Simulation summary

orthorhombic Ga1 S6 Y3 in Cmc2_1, orthorhombic; r2SCAN; volume: 22.9 Å³ per atom
scheelite-type hafnium germanate; the Bethe-Salpeter equation (on r2SCAN's bands); binding energy of the lowest singlet exciton by the Bethe-Salpeter equation: 0.618 eV; height of the lowest singlet exciton above the lowest triplet: 98.6 meV; best-polarised oscillator strength of the first bright exciton: 2.4 per nm³; total oscillator strength of the first bright exciton: 1.58 per nm³; separation of the lowest singlet from the first that isn't dark: 0.000 meV; height of the first bright exciton above the lowest singlet: 0.000 meV
hexagonal La1 Nb1 Si3 in P6_3/mmc, hexagonal; PBEsol with the coupling to phonons; Sommerfeld coefficient γ: 11.49 mJ/(mol K²)
monoclinic Ca1 La1 Mn1 Nb1 O6 in Pc, monoclinic; r2SCAN+U; free path beyond which half of the heat is carried at 300 K by the Boltzmann equation in r2SCAN+U: 27.2 nm; share of the heat-carrying phonons' scattering that is by four-phonon collisions at 300 K by the Boltzmann equation in r2SCAN+U: 10.2 %